Calculated properties

formula, symmetry, case, functional, result
Ta3IrRh2, "P4/mmm, #123", -, r2SCAN meta-GGA, lattice constant a 2.862 Å; lattice constant c 11.49 Å
MgZr2N3, Pnma, -, r2SCAN meta-GGA, lattice constant a 6.398 Å; lattice constant b 4.531 Å; lattice constant c 9.581 Å
ScNbPd6, "P4/mmm, #123", "Pt_Pd defect (next to 4 Nb and 8 Pd), 1 out of 24", r2SCAN meta-GGA, lattice constant a 3.944 Å; lattice constant c 7.949 Å; mean distance from the doped site to its 12 nearest neighbours 2.774 Å; change in volume per atom 0.097 %
Au5In, "P4/mmm, #123", -, r2SCAN meta-GGA, lattice constant a 3.606 Å; lattice constant c 8.518 Å